Computed values

## La$_3$Y$_3$Bi$_3$TeSe$_2$ [Cm, #8]
PBEsol results
bulk modulus: 64 GPa